Calculated properties

crystal & space group & system & theory & E$_{vac}$ − E$_{F}$ [eV] \\
\hline
HfZrRu$_{2}$(110) surface & No. 225 & - & DFT-r2SCAN & 4.3 \\
LuPt$_{5}$Si(111) surface & No. 123 & - & DFT-r2SCAN & 4.8 \\
CsZr$_{14}$S$_{12}$(001) surface & No. 65 & - & DFT-r2SCAN & 1.2 \\
V$_{5}$S$_{8}$(0001) surface & No. 194 & - & DFT-r2SCAN & 4.2 \\
413 MAX phase AlTi$_{4}$N$_{3}$(10-12) surface & - & - & DFT-PBEsol & 3.4 \\
FeCoP(210) surface & No. 216 & - & DFT-r2SCAN & 4.5 \\
NiCu2Be3 & P-3m1 & (11-20) surface, no spin & DFT-r2SCAN & 5.1 \\
L12 Ni$_{3}$Ge(110) surface & - & - & r2SCAN+rVV10 & 4.8 \\
PtCuBe$_{2}$(331) surface & No. 225 & - & DFT-r2SCAN & 4.7 \\
Y$_{3}$Pt$_{4}$(4-3-11) surface & No. 148 & - & DFT-r2SCAN & 3.5 \\
Pd$_{2}$ZnAl(331) surface & No. 225 & - & DFT-r2SCAN & 4.6 \\
LiLa$_{2}$S$_{3}$(0001) surface & No. 164 & - & DFT-r2SCAN & 3.1 \\